{"formula": "AlHf4C2S", "sg": "No. 187", "xc": "r2SCAN", "number of electrons in occupied 5d states per Hf atom": 2.9, "DOS-weighted average of E − EF over occupied Hf 5d states [eV]": -3.37, "number of electrons in occupied 3p states per Al atom": 2.2, "DOS-weighted average of E − EF over occupied Al 3p states [eV]": -2.22, "number of electrons in occupied 2p states per C atom": 3.3, "DOS-weighted average of E − EF over occupied C 2p states [eV]": -3.73}
{"formula": "TaO5P", "sg": "No. 62", "xc": "r2SCAN", "second-order elastic constant C44 [GPa]": 87.5, "second-order elastic constant C55 [GPa]": 66.4, "second-order elastic constant C66 [GPa]": 47.9}